{"compound": "slab of Si(111) in which every first-layer atom is bonded to one OH", "system": "etch step (*Si)3Si(OH) + HF(g) → (*Si)2SiF(OH) + *SiH (HF breaking the Si-Si back bond), 1.15 nm² surface cell", "method": "RPBE//r2SCAN+rVV10", "remark": "not checked against measurements", "adsorption energy before reaction (negative if bound) [eV]": -0.40, "reaction energy (from the separated reactants to the product) [eV]": -0.08}